DFT results

With DFT-r2SCAN, we obtain for BaGa2 (space group Imma) an E_f of -0.54 eV atom⁻¹. Calculations on Sr3NiOs2O9 (space group P-3m1) with r2SCAN+U yield an E_f of -2.17 eV atom⁻¹. Calculations on CaSn4Se6 (space group P1) with r2SCAN+rVV10 yield an E_f of -0.69 eV atom⁻¹. With DFT-r2SCAN, we obtain for Ga3Ge (space group P63/mmc) an E_f of 0.26 eV atom⁻¹. With DFT-r2SCAN, we obtain for LaOsSi (space group P4/nmm) an E_f of -0.71 eV atom⁻¹. With r2SCAN+rVV10, we obtain for BaGeSe2 (space group C2/c) an E_f of -1.25 eV atom⁻¹. With r2SCAN+U+rVV10, we obtain for Rb2NaCu2Cl6 (space group C2/m) an E_f of -1.49 eV atom⁻¹. Calculations on Cu10Te4S13 (space group Cm) with DFT-r2SCAN yield an E_f of -0.20 eV atom⁻¹. With DFT-r2SCAN, we obtain for Sr4CeHfO8 (space group P2/m) an E_f of -3.36 eV atom⁻¹. With DFT-r2SCAN, we obtain for ScPaVO6 (space group C2) an E_f of -3.40 eV atom⁻¹. Calculations on Ti4NiGaN2 (space group P-6m2) with DFT-r2SCAN yield an E_f of -1.19 eV atom⁻¹. With r2SCAN+rVV10, we obtain for Al(NH3)2I3 (space group C2/m) an E_f of -0.62 eV atom⁻¹. With DFT-r2SCAN, we obtain for ErTm5N6 (space group C2/m) an E_f of -2.12 eV atom⁻¹. With DFT-r2SCAN, we obtain for Mg3MnN3 (space group P63/mmc) an E_f of -0.74 eV atom⁻¹. With DFT-r2SCAN, we obtain for Sr2In3Sn2 (space group C2/m) an E_f of -0.45 eV atom⁻¹. Calculations on Ti4SnSbN2 (space group P-6m2) with DFT-r2SCAN yield an E_f of -1.15 eV atom⁻¹. With r2SCAN+U, we obtain for Sr8MgMn6O20 (space group P1) an E_f of -2.60 eV atom⁻¹. Calculations on Mg4Ta3NbN8 (space group R-3m) with DFT-r2SCAN yield an E_f of -1.26 eV atom⁻¹. With r2SCAN+U, we obtain for Na2MnIn2O6 (space group C2/m) an E_f of -1.90 eV atom⁻¹. Calculations on LaCu(SO4)2 (space group P-3m1) with DFT-r2SCAN yield an E_f of -1.88 eV atom⁻¹. Calculations on CaLaB12 (space group Fm-3m) with DFT-r2SCAN yield an E_f of -0.55 eV atom⁻¹. Calculations on Ca2RuCu3Ga4 (space group P-4m2) with DFT-r2SCAN yield an E_f of -0.36 eV atom⁻¹. Calculations on Co3Pt (space group Pm-3m) with DFT-r2SCAN yield an E_f of -0.08 eV atom⁻¹. With DFT-r2SCAN, we obtain for LaIr3Sn2 (space group P6/mmm) an E_f of -0.49 eV atom⁻¹. Calculations on TaIr4Al5 (space group P4/mmm) with DFT-r2SCAN yield an E_f of -0.89 eV atom⁻¹. Calculations on Ca4BiAsO (space group I4mm) with DFT-r2SCAN yield an E_f of -1.84 eV atom⁻¹. With DFT-r2SCAN, we obtain for TbCo12B6 (space group R-3m) an E_f of -0.25 eV atom⁻¹. With DFT-r2SCAN, we obtain for Ba2IrSi (space group P-3m1) an E_f of -0.57 eV atom⁻¹. With DFT-r2SCAN, we obtain for Ba2CuTeO6 (space group I4/mmm) an E_f of -2.00 eV atom⁻¹. With DFT-r2SCAN, we obtain for TbWC2 (space group Pnma) an E_f of -0.39 eV atom⁻¹. Calculations on Hf2Zn3Al (space group Fmmm) with DFT-r2SCAN yield an E_f of -0.35 eV atom⁻¹. Calculations on ScNb3Sn2C2 (space group P3m1) with DFT-r2SCAN yield an E_f of -0.58 eV atom⁻¹.